DFT results

SevenNet-0 (machine-learned potential) gives HfMo2N3 (P-3m1) (remark: doubtful: it relaxed to a cell whose proportions differ from the given one's by over 8%; without LO-TO splitting) a highest Γ-point phonon frequency of 398 1/cm. PET-MAD-S 1.6 (machine-learned potential) predicts that caesium bismuth bromide (P-3m1, trigonal) (+3% uniaxial strain along [1-100]) has a ΔE vs. the undeformed cell of 1.416 meV atom⁻¹ and a uniaxial normal stress (compression negative) of 0.389 GPa. DFT (PBEsol) gives PtLa2Si6 (Amm2, orthorhombic) a cell volume per atom of 20.0 Å^3/atom. PBE+SOC predicts that tungsten silicide (Immm, orthorhombic) (on the lattice of TiSi2) has an electronic density of states near the Fermi level (within about 0.2 eV) of 0.304 states/eV per atom and a mean Fermi velocity ⟨vF⟩ of 5.772 10⁵ m/s. GFN1-xTB (tight binding) predicts that InGa4AlN6 (P3m1) (-2% uniaxial strain along [0001]) has a cell volume per atom of 13.3 Å^3/atom. Tersoff (force field) gives SiGe (P-3m1, trigonal) (-1.5% uniaxial strain along [0001]) a lowest Γ-point phonon frequency excluding acoustic modes (imaginary reported as negative) of 82.80 1/cm. DFT (r2SCAN) predicts that an atomically thin sheet of chromium thiobromide (+1.2% uniaxial strain in its plane, at right angles to a shortest lattice vector) (remark: doubtful) has a theoretical band gap Eg of 0.98 eV. MACE-MPA-0+D3(BJ) (machine-learned potential) predicts that SnSSe (P2/m, monoclinic) (+3% uniaxial strain along [001]) (remark: without LO-TO splitting) has a highest Γ-point phonon frequency of 288 1/cm. DFT (PBEsol) predicts that HfZrTi2O8 (C222) (+1.6% uniaxial strain along [001]) has a theoretical band gap Eg of 2.20 eV. DFT (PBEsol) predicts that CuAuCs6O2 (P-6m2, hexagonal) (+0.5% biaxial strain in the (0001) plane) has a ΔE vs. the undeformed cell of 0.059 meV atom⁻¹. BLYP gives calcite-type scandium orthoborate a directional harmonic mean hole mass ⟨1/mh*⟩⁻¹ of 1.721 m0. GLLB-SC predicts that Ge3SiO8 (P2, monoclinic) (-1% biaxial strain in the (001) plane) has a me* of 0.32 m0.